| Crystal | Case | Functional | Remark | P 2p3/2 chemical shift referenced to the phosphorus atom bonded to 3 Cl in the free PCl3 molecule [eV] |
|---|---|---|---|---|
| hydroxylated monoclinic HfO2(-111) surface (2.3 terminal OH/nm², 2.3 bridging OH/nm²) | P atom (bonded to 3 Cl) of intact adsorbed PCl3, coverage 0.76 × 10¹⁴ cm⁻² | PBEsol ΔSCF on r2SCAN+rVV10 geometries | not checked against measurements; at best metastable, as a reacted form is lower; less sure, as electrons probably drifted into a level that the hole pulls down | -1.12 |